First-principles data

With DFT-r2SCAN, we obtain for NaSr2C6S2 in R3m a ρ of 3.04 g/cm³, a decomposition energy ΔEd (compound minus competing phases) of 23 meV per atom, a cohesive energy Ec of 5.99 eV atom⁻¹ and a total DOS at the Fermi energy of 0.15 per eV per atom.
Calculations on TiMnBi2O6 in P1 with r2SCAN+U yield a ΔEf of -2.08 eV atom⁻¹.
With DFT-r2SCAN, we obtain for BAsO3 in R3c a magnetic moment of 0.00 μB/atom.
Calculations on Au3Ge2Si3P6 in I-43m with DFT-r2SCAN yield a ΔEf of -0.15 eV atom⁻¹.
Calculations on YZr2Ni3InBi2 in Imm2 (temperature: 900, bands: hse06, carriers: electrons, doping: 19) with AMSET without the carriers' screening of phonons (r2SCAN's bands fitted to HSE06's, with spin-orbit coupling) yield a thermoelectric power from AMSET for 10¹⁹ electrons/cm³ at 900 K of -232 uV/K, an n-type PF_max at 900 K calculated with AMSET of 108.4 μW/(cm K²), an AMSET-calculated best-axis power factor (PF) at 900 K, maximized over electron concentration of 140.9 μW/(cm K²), a thermoelectric power factor (PF) anisotropy ratio, best/worst axis, with electron doping optimised for the best axis (AMSET, T = 900 K) of 1.5 and a zT_max (n-type, 900 K, assumed κ_lat) of 1.86.
With DFT-r2SCAN, we obtain for HBO2 in P21 a hydrostatic piezoelectric coefficient dh of 4.5 pC/N, a minimum principal piezoelectric strain coefficient for a field along the polar axis of -1.2 pC/N, a max. piezoelectric shear coefficient d_shear of 6.7 pC/N, a maximum thickness-shear electromechanical coupling coefficient k² of 6.5 % and a sensor FOM (clamped thin film) of 15.4 GV/m.
Calculations on MgGeTeO6 in P312 (temperature: 300, grain: 20) with DFT-r2SCAN yield a lattice contribution to the c-axis thermal conductivity at room temperature from Boltzmann transport theory at the r2SCAN level of 30.74 W m-1 K-1.
With DFT (LDA), we obtain for PdMgI4 in P-1 a volume of 31.4 Å3/atom.
With r2SCAN+D4, we obtain for GeSeS in Pmmn a ρ of 4.22 g/cm³ and a decomposition energy ΔEd (compound minus competing phases) of 44 meV per atom. When GeSeS (α) is measured, the density is 4 g/cm³.
With DD-RSH-CAM with spin-orbit coupling, we obtain for BeZn2HgSe4 in I-4 a theoretical DD-RSH-CAM direct–fundamental gap difference Eg,dir − Eg of 0.00 eV.
Calculations on Os4MgSc5 in P4/m with DFT-PBEsol yield a ρ of 9.89 g/cm³ and a total DOS at the Fermi energy of 0.60 per eV per atom.
Calculations on TaZrB4 (112) in Immm with DFT-r2SCAN yield an electron work function of 4.27 eV.
With r2SCAN+U, we obtain for PtCu2Y2Ba3O10 in C2/m a magnetic moment of 0.00 μB/atom.
Calculations on Na2S3 in C2/c with DD-r2SCANH yield a lowest direct band-to-band transition energy minus band gap in DD-r2SCANH of 0.06 eV.
Calculations on GeAs2S in Pmn21 with r2SCAN+rVV10 yield a ΔEf of -0.14 eV atom⁻¹.
Calculations on Po2Te3 (01-15) in R-3m with r2SCAN+rVV10 yield an electron work function of 4.65 eV.